First-principles data

CsKSiH₆ in F4̄3m, (110) surface plane, t_film = 8.6 Å
functional: r2SCAN
E_surf: 0.19 J m⁻²

Mg2Au4AgAl in R-3m
functional: PBEsol
volume per atom: 16.7 A^3/atom

Fe₆CoNi₃ in P4mm, Ag-on-Fe substitution (Ag_Fe) (site 1 of 6), Ag doping level: 16.7%
functional: r2SCAN
remark: doubtful: the cells may differ in a second way, such as a distortion that only some of them made, so their differences needn't come from the stated change
density of states within about 0.4 eV of the Fermi energy: 0.733 states/eV per atom
degree of spin polarisation around E_F: -61.74 %

Hf₂Zr₂CoRuSi₄ in Cm
functional: MACE-MPA-0 (machine-learned potential)
K_0: 158 GPa

Pb3O4 in Pbam, Pt substituting for Pb (site 2 of 2), 1 in 12
functional: r2SCAN
unit-cell edge length a: 7.015 Å
lattice parameter b: 9.915 Å
length of lattice vector c: 3.482 Å
⟨d_NN⟩ (dopant site, 6-fold coordination): 2.363 Å
ΔV/V (per-atom volumes): 1.440 %

In₂AlF₆ in C2/m
functional: SG4
remark: doubtful: it includes the strain energy of another functional's geometry
formation energy from the elements: -2.57 eV/atom

TiCu₄ZnAl₂ in P4/mmm, neutral vacant Al site (Va_Al) (next to 8 Cu and 4 Ti), 32 atoms per supercell, pure elements as reference
functional: r2SCAN
E_form: 2.73 eV

MoRu₂Ni in Imm2, (100) surface plane, t_film = 6.8 Å
functional: r2SCAN
density of states within about 0.2 eV of the Fermi energy: 1.337 states/eV per atom